DFT results

ZnN6 (C2), +2% uniaxial strain along [100]
functional: r²SCAN
static dielectric constant ε_0: 5.0

2H-GaP
functional: BLYP
remark: doubtful
static dielectric constant ε_0: 13.3
measured: GaP (cubic, F-43m): static permittivity 11.1

monoclinic LaYTl2S4 (#10), +2.4% biaxial strain in the (001) plane
functional: r²SCAN
static dielectric constant ε_0: 25.9

Cd2Mg2S3Se (Pmm2)
functional: r2SCAN+D4
static dielectric constant ε_0: 7.6

Sc2S3 (R-3c)
functional: r²SCAN
static dielectric constant ε_0: 20.6

Rb2TeCl4I2 (I4/m)
functional: GGA-PBEsol
static dielectric constant ε_0: 8.0

rhombohedral TiSiC2 (#160), -1% biaxial strain in the (0001) plane
functional: r²SCAN
static dielectric constant ε_0: 18.7

tetragonal Sr4Sb2O (#107), +2% uniaxial strain along [001], other dimensions held
functional: r²SCAN
static dielectric constant ε_0: 18.9

rhombohedral In2Al5P7 (#160)
functional: GGA-PBEsol
static dielectric constant ε_0: 11.3

orthorhombic FrAgS (#63)
functional: GGA-PBEsol
static dielectric constant ε_0: 9.8

tetragonal SrAl2S4 (#97), +1.6% biaxial strain in the (110) plane
functional: r²SCAN
static dielectric constant ε_0: 9.2

rhombohedral CsLi2SbBr6 (#148)
functional: GGA-PBEsol
static dielectric constant ε_0: 9.5

rhombohedral ZnAlAsSe (#160)
functional: GGA-PBEsol
static dielectric constant ε_0: 11.0

monoclinic ZnGa2SeS3 (#8)
functional: r²SCAN
static dielectric constant ε_0: 9.0

HgZn3Te4 (P-43m)
functional: r²SCAN
remark: doubtful: two programs disagree under PBEsol
static dielectric constant ε_0: 12.9

monoclinic MgBe2Se3 (#9)
functional: r²SCAN
static dielectric constant ε_0: 7.7

monoclinic Ba2Ga2O5 (#12)
functional: r²SCAN
static dielectric constant ε_0: 19.0

monoclinic Ca5AsP7 (#8)
functional: r²SCAN
static dielectric constant ε_0: 15.5

tetragonal NaMg2AlS4 (#121), +1.2% biaxial strain in the (100) plane
functional: GGA-PBEsol
static dielectric constant ε_0: 6.9

monoclinic Sc2S2O6ClF (#6)
functional: r²SCAN
static dielectric constant ε_0: 8.1

trigonal MgTiTeO6 (#149)
functional: r2SCAN+D3(BJ)
static dielectric constant ε_0: 15.8

monoclinic Sr6Se3TeS2 (#12)
functional: GGA-PBEsol
static dielectric constant ε_0: 12.4

rhombohedral Be2CdZn2S5 (#160)
functional: GGA-PBEsol
static dielectric constant ε_0: 8.9

tetragonal ScGaAl2N4 (#99)
functional: GGA-PBEsol
remark: doubtful
static dielectric constant ε_0: 45.3

monoclinic Cs2CaCd2S4 (#12)
functional: GGA-PBEsol
static dielectric constant ε_0: 11.6

monoclinic SrZrSi2O7 (#5)
functional: r²SCAN
static dielectric constant ε_0: 11.5

ZnSiN2 (I-42d)
functional: r²SCAN
static dielectric constant ε_0: 9.2

SrAlInSnO6 (R3), +2% biaxial strain in the (11-20) plane, other dimensions held
functional: r²SCAN
static dielectric constant ε_0: 9.8

monoclinic Sr2V2O7 (#12)
functional: GGA-PBEsol
static dielectric constant ε_0: 8.9

Rb2Li2ZnCdSe4 (C222)
functional: r²SCAN
static dielectric constant ε_0: 9.8

BaSrCa2O2S2 (P3m1), on the lattice of BaSrCd2O2S2
functional: GGA-PBEsol
static dielectric constant ε_0: 8.6

CsPb2F5 (I4/mmm), -1.6% uniaxial strain along [100]
functional: GGA-PBEsol
static dielectric constant ε_0: 16.9